We ran GFN1-xTB (tight binding) on a two-dimensional structure of B<sub>2</sub>PN (remark: doubtful: the cell and its end members may not have kept one structure) and found that its enthalpy of mixing from the two-dimensional end members BN and BP of the same structure type is 374.6 meV atom⁻¹.